Compound & Theory & Interatomic distance from ruthenium to the chlorine atom of the leaving ligand in the reactant [angstrom] & Total Mayer-Wiberg bond order to the leaving ligand & Reciprocal of the compliance constant of the bond that breaks [N/m] & Bader fragment charge of the leaving ligand before dissociation [e] & Vertical bond dissociation energy, electronic energy only [kJ/mol] \\
\hline
gas-phase reaction RuCpCl(CO)2 → RuCp(CO)2 + Cl & PBE0-D3(BJ) & 2.374 & 0.53 & 181 & -0.56 & 336 \\